Simulation summary

Crystal & Symmetry & System & measured & Method & Remark & Result \\
\hline
(001) monoclinic zirconium(IV) oxide surface & P2_1/c & 7.8 Å thick film & ZrO2 (phase not stated): electron affinity = 2.5 eV & LDA & - & electron affinity 3.8 eV \\
(110) CoAg2Cu surface & P4mm & 3.8 Å thick film & - & PBE & - & calculated electronic band gap 0.0 eV \\
1T-platinum(IV) selenide & - & substitutional bismuth impurity at the selenium site (BiSe), 1 in every 18 substituted & - & optB88-vdW & doubtful & near-Fermi-level density of states (DOS, window half-width ≈ 0.4 eV) 0.255 states/eV per atom \\
ordered Sn0.25Si0.25Ge0.5O2 & P2 & - & - & PBEsol & - & Hill shear modulus 121.1 GPa; VRH Young's modulus 310.3 GPa; largest normal-mode wavenumber at the simulation cell's Brillouin-zone center 802.4 cm⁻¹; mixing enthalpy with respect to P2 SnGe3O8 and P2 SnSi3O8 -7.018 meV atom⁻¹; Hill-averaged Poisson ratio 0.281; polycrystalline P-wave velocity 8.063 km s⁻¹ \\
InGa2PAs2 & P3m1 & - & - & PBEsol & - & atomic volume 24 Å³ per atom \\
ordered AlP0.75As0.25 & Cm & neutral arsenic monovacancy (VAs), 32 atoms per supercell, pure elements as reference & - & PET-OMat-S+D3(BJ) (machine-learned potential) & - & formation enthalpy 3.6 eV \\
ordered Hf1.5Zr0.5Mo0.5W0.5N3 & R3 & - & - & PBEsol & - & near-Fermi-level density of states (DOS, window half-width ≈ 0.4 eV) 0.399 states/eV per atom \\
δ-TiH2 & Fm-3m & O substituting for H, 1 in 16 & - & r2SCAN & - & near-Fermi-level density of states (DOS, window half-width ≈ 0.4 eV) 0.440 states/eV per atom \\